First-principles data

Zr₃CN₂ in Cm by r²SCAN → formation energy -1.2 eV per atom
Ta2Tl in I4/mmm by MACE-MPA-0 (machine-learned potential) → formation energy 0.4 eV per atom
Sc₃Tl₂InTe₆ in C2/m by HSE → formation energy -1.1 eV per atom
MnTa₂O₆ in C2/m by GGA-PBEsol → formation energy -2.5 eV per atom
Ba₂CaS₃ in P3̄m1 by SCAN+rVV10 → formation energy -2.4 eV per atom
Ag₅Sn in R32 by r²SCAN+D3(BJ) → formation energy 0.0 eV per atom
SrPtAl₃ in I4mm by TPSS → formation energy -0.6 eV per atom
Hf₂NbV₅S₁₂ in P1 by r²SCAN-L (remark: doubtful: it includes the strain energy of another functional's geometry) → formation energy -1.1 eV per atom
ordered Ni₂Ge₀.₅Si₀.₅ in P4/mmm by RPA@r²SCAN (remark: doubtful: it includes the strain energy of another functional's geometry) → formation energy -0.2 eV per atom
Mg₄BiPN₆ in Cm by r²SCAN → formation energy -0.6 eV per atom
Cd₂HgSeTeS in C2 by rVV10 (remark: doubtful: it includes the strain energy of another functional's geometry) → formation energy -0.4 eV per atom
Ti₂SnSe₆ in P3̄m1 by GGA-PBEsol (remark: doubtful: it includes the strain energy of another functional's geometry) → formation energy -0.8 eV per atom
NaAlS₂ in R3̄m by MS-B86bl → formation energy -1.2 eV per atom
SrAl₂Zn₂Ga₂ in R3̄m by PET-OMat-S (machine-learned potential) → formation energy -0.2 eV per atom
In2PSb in Pmn21 by LDA (remark: doubtful: it includes the strain energy of another functional's geometry) → formation energy -0.1 eV per atom
zinc-blende CdSe in F-43m by LDA → formation energy -0.5 eV per atom [measured: CdSe (α, P63mc): formation enthalpy -141.9 kJ/mol, or -0.7353 eV/atom (298.15 K, from vapour pressure at 813-1013 K, Knudsen effusion)]
HfIn₃N₄ in Pm3̄m by HSE → formation energy -0.1 eV per atom
Hf₃Sc₃Ru₄Ga₂ in I4/mmm by r²SCAN+D3(BJ) → formation energy -0.8 eV per atom
Ba₄Mg₂PtAuSn₄ in Imm2 by HSE → formation energy -0.6 eV per atom
Zr₈In in I4/mmm by LDA (remark: doubtful: it includes the strain energy of another functional's geometry) → formation energy -0.1 eV per atom
Pd₃Se₂ in R32 by N12 → formation energy -0.3 eV per atom
Nb₄GaGeC₂ in P6̄m2 by HSE (remark: doubtful: it includes the strain energy of another functional's geometry) → formation energy -0.7 eV per atom
Cd₄BeSe₂Te₃ in Imm2 by r²SCAN+rVV10 → formation energy -0.6 eV per atom
Mg3Zn2S3Se2 in Cm by MACE-MPA-0 (machine-learned potential) → formation energy -1.1 eV per atom
CaMg2Se3 in Immm by SG4 → formation energy -1.4 eV per atom
ordered Sr₀.₅Ca₀.₅LaPt₄ in C2/m by BLYP (remark: doubtful: it includes the strain energy of another functional's geometry) → formation energy -1.1 eV per atom
NiSnIn in Imma by r²SCAN → formation energy 0.0 eV per atom
CaCuMnGe₂ in I4̄m2 by LDA → formation energy -0.3 eV per atom
Y₃N₂ in R3̄m by GGA-PBEsol → formation energy -1.5 eV per atom
InGa3P3Sb in R3m by HSE (remark: doubtful: it includes the strain energy of another functional's geometry) → formation energy -0.3 eV per atom
Mg₃Hf₂TiIr₃Ga₃ in Imm2 by r²SCAN → formation energy -0.6 eV per atom
V₂Zn₂C in R3̄m by rMS-RPBEl → formation energy -0.3 eV per atom